| crystal | symmetry | functional | formation energy [eV per atom] |
|---|---|---|---|
| Rb4Fe4O7Cl2 | P-3 | PBE | -1.5 |
| Ba4Ta2O9 | P-3m1 | PBEsol | -3.0 |